TiPtF7 (space group C2/c, no. 15) was studied in r2SCAN+rVV10, where its cell volume per atom equals 14 Å3/atom.